Computed values

* GaN (gallium(III) nitride), Ir_Ga, charge 0, spin 1, about Cs symmetry, nucleus: Ga with 4 N at 1.94 to 1.96 Å, 3.22 Å from the atom with the most spin, mean of 2 alike: HSE quadrupole coupling eQVzz/h of ⁶⁹Ga 5.11 MHz, field-gradient asymmetry η 0.68, net spin on the atom (in its Voronoi cell) 0.008 electrons, net s spin on the atom (in its PAW sphere) 0.003 electrons, net p spin on the atom (in its PAW sphere) 0.005 electrons, net d spin on the atom (in its PAW sphere) 0.001 electrons
* beta-Ga2O3 [C2/m], Cl on O's site next to Zn on Ga's site, charge +1, spin 1/2, on the Ga site with 4 O at a mean 1.84 Å and the O site with 3 Ga at a mean 1.91 Å, about C1 symmetry, nucleus: Ga with 4 O at 1.82 to 1.88 Å, 3.12 Å from the atom with the most spin: HSE quadrupole coupling eQVzz/h of ⁶⁹Ga 21.9 MHz, field-gradient asymmetry η 0.78, net spin on the atom (in its Voronoi cell) -0.004 electrons, net s spin on the atom (in its PAW sphere) -0.002 electrons, net p spin on the atom (in its PAW sphere) -0.004 electrons, net d spin on the atom (in its PAW sphere) 0.001 electrons